- Sn3Si3N8 (C2): r2SCAN (remark: doubtful) directional harmonic mean hole mass ⟨1/mh*⟩⁻¹ 1.532 m0